Formula; Symmetry; System; Functional; Result; measured
monoclinic Cs₃PdPb₅Te; P2₁/m, no. 11; NM calculation; r2SCAN+rVV10; "density 6.77 g cm⁻³; crystal binding energy relative to isolated atoms 3.00 eV atom⁻¹; density of states at the Fermi energy 0.20 per eV per atom"; -
VGeSi; P3212; -; r²SCAN; "shear modulus 138 GPa; elastic modulus 323 GPa"; -
monoclinic BaCO₃; -; -; r²SCAN; "density 4.18 g cm⁻³; energy above the lowest-energy combination of other phases 15 meV per atom; crystal binding energy relative to isolated atoms 6.07 eV atom⁻¹"; BaCO3 (witherite, Pnma): density 4.3 g/cm³
monoclinic Cr(SeO₃)₂; P2₁/c, no. 14; transition: Curie; r2SCAN linear response, mean field; mean-field TC from linear-response exchange parameters 130 K; -